monoclinic ZrO2, Au(Zr), charge -2, spin 1/2, about C1 symmetry, nucleus: Zr with 7 O at 2.07 to 2.30 Å, 3.05 Å from the atom with the most spin by r2SCAN on HSE06 geometries (remark: hardly checked against measurements for such a metal; the isotropic part is numerically unsure by about 3 MHz; the isotropic part lacks core polarization; in a test radical the isotropic part was over 25% off the all-electron value) => ⁹¹Zr isotropic hyperfine coupling constant 3.68 MHz
ordered Hf0.5Zr0.5O2 in Pc, #7, Sc(Hf)–V(O) pair, polar orthorhombic phase, Hf and Zr in alternate (001) planes, charge +2, spin 1/2, on the O site with 2 Hf and 1 Zr at a mean 2.11 Å, about C1 symmetry, nucleus: Zr with 7 O at 2.09 to 2.22 Å, 2.17 Å from the atom with the most spin by PBEsol on HSE06 geometries (remark: the isotropic part is numerically unsure by about 3 MHz; the isotropic part lacks core polarization) => ⁹¹Zr isotropic hyperfine coupling constant 8.79 MHz